r2SCAN+rVV10 run on dried a-SiO2 slab with a free OH coverage of 1.4 nm⁻² and strained Si exposed at the surface, C atom (in C6H16HfN2; bonded to 3 H and C; one of 2 alike) of reacted Hf(NEtMe)4 (split into C6H16HfN2 (on O and Si) and 2 × C3H8N (on Si)), coverage 0.69 per nm² (remark: one small patch, and a learned potential made the glass; the surface is metastable, as it has a lower form; other products may be lower) finished: shortest bond length C-H = 1.08 Å, longest bond length C-H = 1.09 Å, bond length C-C = 1.52 Å, height above the adsorbate-free surface's top heavy atom = 1.0 Å